DFT results

compound	system	functional	total spin-up minus spin-down population of the Al atoms [electrons]	total spin-up minus spin-down population of the Ge atoms [electrons]	total spin-up minus spin-down population of the N atoms [electrons]
w-aluminum nitride	vacancy–Ge complex (V_Al–Ge_Al), charge 0, spin 1, about C1 symmetry	r2SCAN on HSE06 geometries	0.00	0.00	2.00